First-principles data

GGA-PBEsol predicts that IrRhZnSn in #216 has an E_form of -0.32 eV atom⁻¹.
BEEF-vdW gives HfZr5N5 in C2/m (remark: doubtful: it includes the strain energy of another functional's geometry) an E_form of -1.57 eV atom⁻¹.
mBEEF predicts that C15 ZrNi2 has an E_form of -0.43 eV atom⁻¹.
r²SCAN gives Sr2N2F in #15 an E_form of -1.72 eV atom⁻¹.